Cu4Au (C2/m) was studied in r2SCAN meta-GGA, where its elastic constant C44 equals 66.8 GPa, its elastic constant C55 equals 49.8 GPa, its elastic constant C66 equals 43.8 GPa, its elastic constant C15 equals 13.2 GPa, its elastic constant C25 equals 15.9 GPa and its elastic constant C35 equals -34.1 GPa.

monoclinic YRh8P2 (C2/m) was studied in r2SCAN meta-GGA, where its elastic constant C44 equals 114 GPa, its elastic constant C55 equals 97.1 GPa, its elastic constant C66 equals 115 GPa, its elastic constant C15 equals -0.9 GPa, its elastic constant C25 equals -11.5 GPa and its elastic constant C35 equals 31.9 GPa.

triclinic SnBSe3 (P1) was studied in r²SCAN+rVV10, where its elastic constant C45 equals 0.3 GPa, its elastic constant C46 equals 3.0 GPa and its elastic constant C56 equals -0.9 GPa.

Eu(NO3)3 (P21/c) was studied in r²SCAN+rVV10, where its elastic constant C11 equals 41.6 GPa, its elastic constant C12 equals 16.1 GPa, its elastic constant C13 equals 11.7 GPa, its elastic constant C22 equals 77.7 GPa, its elastic constant C23 equals 7.3 GPa and its elastic constant C33 equals 38.6 GPa.